Simulation summary

crystal  space group  system  method  theoretical widest gap near the Fermi level [eV]  theoretical gap between filled and empty levels [eV]
Nb₄Pt₅Ge₅  No. 1  Oᵢ⁰, 28-atom host supercell  HSE06 hybrid DFT  0.798  0.798